Calculations on Y2CN2O2 (P63/mmc) (+1.5% uniaxial strain along [0001]) with GGA-PBEsol yield a mean atomic volume of 13.7 Å³ per atom.

With AM05, we obtain for CsRbK2Br4 (P2/m) (remark: doubtful: it includes the strain energy of another functional's geometry) an enthalpy of formation of -1.79 eV per atom.

With mBEEF, we obtain for rhombohedral CsWBr6 (R-3m) (+4.5% biaxial strain parallel to (0001)) a mean density of states in a window of roughly ±0.2 eV centred on EF of 1.580 states/eV per atom, an energy difference ΔE with respect to the unstrained lattice of 7.068 meV/atom and a mean in-plane stress σ∥ (positive = tensile) of 0.647 GPa.

With HSE, we obtain for cubic ScCu4Cd (F-43m) (at the lattice parameters of ScCu4In) a calculated Eg of 0.00 eV.

With r²SCAN, we obtain for Sn5GeSiC (Pm) (remark: doubtful: it includes the strain energy of another functional's geometry) an enthalpy of formation of 0.41 eV per atom.

Calculations on hexagonal NbS2 (P6_3/mmc) with SCAN+rVV10 yield a mean atomic volume of 19.3 Å³ per atom.

Calculations on orthorhombic SrAg2PbS4 (I222) (at the lattice parameters of SrAg2GeS4) with HSE yield a lowest ω_opt(Γ) (< 0 if imaginary) of 42.21 cm^-1.

With r²SCAN, we obtain for tetragonal V2Mn3 (I4/mmm) (remark: doubtful: a missing or small moment may come from starting with too little spin, or none) a mean density of states in a window of roughly ±0.2 eV centred on EF of 0.957 states/eV per atom.

Calculations on tetragonal Pt2CoAl3 (P4/mmm) with HSE yield a mean density of states in a window of roughly ±0.2 eV centred on EF of 0.224 states/eV per atom.

With HSEsol, we obtain for Hf5BN4 (I4/m) a calculated Eg of 0.00 eV.

With r2SCAN+D3(BJ)-ATM, we obtain for Ru4Al7In5 (Cm) a mean atomic volume of 18.9 Å³ per atom.

Calculations on rhombohedral SnTeHBr (R3m) with r2SCAN+D3(BJ)-ATM+SOC yield an enthalpy of formation of -0.02 eV per atom.

With PET-OMat-S (machine-learned potential), we obtain for monoclinic Ga2InN2Sb (Cm) (remark: without LO-TO splitting) a highest-frequency Γ mode without LO–TO splitting of 524 cm^-1.

With HISS, we obtain for HfW (Fd-3m) a calculated Eg of 0.00 eV.

With HSE, we obtain for orthorhombic B4PAs2Sb (Pmm2) (remark: doubtful: it includes the strain energy of another functional's geometry) an enthalpy of formation of -0.05 eV per atom.

With r²SCAN, we obtain for tetragonal Ta2TiVN4 (P4mm) a mean atomic volume of 10.0 Å³ per atom.

With r²SCAN, we obtain for monoclinic ordered MgSi0.5Ge0.5N2 (Pc) a conduction-band effective mass of 0.31 m0.

With HSE, we obtain for monoclinic Li2Ba2ZrS5 (C2/m) (+0.5% biaxial strain parallel to (001)) a calculated Eg of 1.91 eV.

Calculations on trigonal NiIn2SnBi (P3m1) with GGA-PBEsol (remark: without LO-TO splitting) yield a highest-frequency Γ mode without LO–TO splitting of 191 cm^-1.

With GFN1-xTB (tight binding), we obtain for trigonal ordered Si0.5Ge0.5 (P3m1) a lowest ω_opt(Γ) (< 0 if imaginary) of 48.59 cm^-1.

With HSE, we obtain for hexagonal SrIr3Ga2 (P6/mmm) an enthalpy of formation of -0.55 eV per atom.

With GGA-PBEsol, we obtain for trigonal ordered Sn0.5Ge1.5C (P3m1) (+0.8% biaxial strain parallel to (0001)) a mean density of states in a window of roughly ±0.2 eV centred on EF of 0.130 states/eV per atom, an energy difference ΔE with respect to the unstrained lattice of 1.361 meV/atom and a mean in-plane stress σ∥ (positive = tensile) of 1.690 GPa.

Calculations on tetragonal SrMgZnGa2 (I-4m2) with PBEsol+D3(BJ) yield a mean atomic volume of 20.6 Å³ per atom.

With LDA, we obtain for L21 TaCo2Al (-2.25% biaxial strain parallel to (001)) (remark: doubtful) a mean atomic volume of 12.3 Å³ per atom.

Calculations on Mg2Hg2ZnS5 (R3m) (-0.75% biaxial strain in the (11-20) plane) with HSE yield a calculated minimum direct band gap of 1.493 eV, an energy difference ΔE with respect to the unstrained lattice of 0.815 meV/atom and a mean in-plane stress σ∥ (positive = tensile) of -0.742 GPa.

With GGA-PBEsol, we obtain for tetragonal CoPt5 (P4/mmm) a mean atomic volume of 14.4 Å³ per atom.

With r²SCAN, we obtain for tetragonal La4SnSe3 (I4/mmm) (uniaxial strain ∥ [100]: +1.6%, transverse dimensions constant) a lowest ω_opt(Γ) (< 0 if imaginary) of 66.71 cm^-1.

Calculations on cubic Ti4N (Pm-3m) (at the lattice parameters of Zr4N) with r2SCAN+SOC yield a net magnetization of 0.21 μB/atom.

Calculations on tetragonal Mg2NbRh4In (P4/mmm) with HSE yield a calculated Eg of 0.00 eV.

Calculations on monoclinic Sn4HgPbS2Te4 (Cm) with GGA-PBEsol yield a lowest ω_opt(Γ) (< 0 if imaginary) of 25.28 cm^-1.

With BEEF-vdW, we obtain for LuWO4 (P2/c) (at 5 GPa) a mean density of states in a window of roughly ±0.4 eV centred on EF of 0.467 states/eV per atom.

With r²SCAN, we obtain for hexagonal Pt5Sn (P-62m) an enthalpy of formation of -0.20 eV per atom.